First-principles data

formula	space group	system	theory	remark	result
KLaSi4	Pmmm	+2% biaxial strain in the (100) plane	DFT (PBE)	doubtful	elastic strain energy 4.525 meV atom⁻¹
CdCuAl2	P-3m1	-	PET-MAD-S 1.6 (machine-learned potential)	-	incompressibility 71 GPa
Mg3Zn2O5	I4/mmm	-	DFT-LDA	-	calculated energy band gap 2.0 eV
CuAu-ordered AlInAs2	-	ε_[110] = +0.8%, uniaxial	DFT (PBEsol)	without LO-TO splitting	ω_max(Γ) 343 cm-1
InAlNSb	R3m	-2% biaxial strain in the (0001) plane	DFT (r2SCAN)	-	D(E) averaged from about 0.2 eV below to about 0.2 eV above E_F 0.259 states/eV per atom
Al6MoO12	R-3	under +1.12% shear between [11-20] and [1-100]	DFT (PBEsol)	doubtful	orientationally averaged effective hole mass (harmonic average) 0.990 mₑ
Sc3InBN5	R3m	-	revTPSS	-	calculated energy band gap 0.8 eV
FeIrPt2	Fm-3m	-	WC	-	D(E) averaged from about 0.2 eV below to about 0.2 eV above E_F 1.236 states/eV per atom; Fermi-surface average of v_F 2.966 10⁵ m/s; degree of spin polarisation around E_F -7.31 %; largest single-site spin moment (m_max) 2.983 μ_B
MgZnO2	P3m1	-	DFT (PBE)	-	D_calc 4.122 g/cm³; average nearest-neighbor distance 1.995 angstrom; lattice constant a 3.298 angstrom; unit-cell parameter c 5.203 angstrom; shortest distance between zinc and a neighbouring atom 2.005 angstrom
Fe3PtPd	P4mm	-	DFT (PBE)	-	D(E) averaged from about 0.2 eV below to about 0.2 eV above E_F 0.720 states/eV per atom; degree of spin polarisation around E_F -32.24 %; largest single-site spin moment (m_max) 2.895 μ_B
α-AlPO4	-	under +2.4% shear between [1-100] and [11-20]	DFT (PBE)	doubtful	orientationally averaged effective hole mass (harmonic average) 3.958 mₑ
Zn4SSe2Te	Pm	-	PET-MAD-S 1.6 (machine-learned potential)	-	polycrystalline shear modulus in the Voigt-Reuss-Hill approximation 28.13 GPa; VRH Young's modulus 72.85 GPa
TaZr3C4	P-6m2	-	WC	doubtful	D(E) averaged from about 0.2 eV below to about 0.2 eV above E_F 0.238 states/eV per atom
WMoO6	P4/mmm	under 3 GPa pressure	PET-OMat-S (machine-learned potential)	-	lowest optical phonon frequency at Γ (imaginary shown as negative) -297.3 cm-1
Mg2Cd2SSeTe2	Pmm2	(001) plane strained biaxially by +0.5%	DFT (PBE)	-	cell volume per atom 30 Å3/atom
Co2InNi	Cmmm	-	DFT (PBEsol)	doubtful	average nearest-neighbor distance 2.593 angstrom; unit-cell parameter b 7.153 angstrom
Pb8S3Se5	Pm	(001) plane strained biaxially by -0.8%	DFT (PBEsol)	-	calculated E_g^dir 0.183 eV
CuInO2	P4mm	-	DFT (PBE)	-	D(E) averaged from about 0.2 eV below to about 0.2 eV above E_F 0.380 states/eV per atom; Fermi-surface average of v_F 4.824 10⁵ m/s
InGa3S4	P3m1	-	hybrid DFT (HSE06)	-	calculated energy band gap 2.0 eV
TiNbO4	Cmmm	-	DFT (PBEsol)	-	formation energy from the elements -2.9 eV/atom
HfMo2N3	P-3m1	-	PET-OMAD-S (machine-learned potential)	-	formation energy from the elements -0.8 eV/atom
Ti2NbN3	Immm	(001) plane strained biaxially by +1.5%	rev-vdW-DF2	-	D(E) averaged from about 0.2 eV below to about 0.2 eV above E_F 0.437 states/eV per atom
CsCl-type LiPb	-	ε_[110] = -3.6%, uniaxial	DFT (PBE)	-	D(E) averaged from about 0.2 eV below to about 0.2 eV above E_F 0.343 states/eV per atom; Fermi-surface average of v_F 13.69 10⁵ m/s
MnFe3	Pm-3m	-	MACE-MPA-0 (machine-learned potential)	without LO-TO splitting	ω_max(Γ) 162 cm-1